- YPtCuGa2 (P4/nmm, No. 129): r2SCAN shear modulus μ 24.7 GPa, tensile modulus 69.2 GPa, lateral contraction ratio ν 0.40, density ρ 9.11 g/cm³, bulk modulus −V(∂P/∂V) 120 GPa, elastic anisotropy index Aᵁ 0.48
- NH4AuWSe4 (I-4): r2SCAN+rVV10 energy above the convex hull 45 meV per atom, cohesive energy 3.69 eV/atom, density ρ 6.01 g/cm³, spin-orbit-corrected formation energy per atom -0.313 eV/atom
- NaAuS3 (C2/c, No. 15): r2SCAN energy above the convex hull 80 meV per atom, cohesive energy 3.09 eV/atom, density ρ 4.34 g/cm³, spin-orbit-corrected formation energy per atom -0.415 eV/atom
- Y3Pt3Ga8 (C2/m, No. 12): r2SCAN ε2^inter(0.5 eV) 60, ε2^inter(0.75 eV) 46, ε2^inter(1 eV) 37, ε2^inter(1.25 eV) 33, ε2^inter(1.5 eV) 32, ε2^inter(2 eV) 24
- Ba4SnTeBr2 (P2/m, No. 10): r2SCAN+rVV10 n(Ba 5p) per atom summed over filled states 6.0, band center ε_5p − EF of occupied Ba states -14.43 eV, n(Sn 5s) per atom summed over filled states 1.7, band center ε_5s − EF of occupied Sn states -6.08 eV, n(Sn 5p) per atom summed over filled states 4.5, band center ε_5p − EF of occupied Sn states -0.62 eV
- VNi6Zn5 (Cmmm, No. 65): r2SCAN absorption cross section per unit volume of a small sphere in water from 400 to 700 nm 15 μm²/μm³, absorption cross section per unit volume of a small sphere in water from 700 to 1350 nm 3.9 μm²/μm³
- Fe6Ga2C (P4/mmm, No. 123): r2SCAN ε2^inter(3 eV) 16, ε2^inter(5 eV) 9.6
- Hf2Ir6B (Fm-3m, No. 225): r2SCAN computed VBM–CBM gap 0.00 eV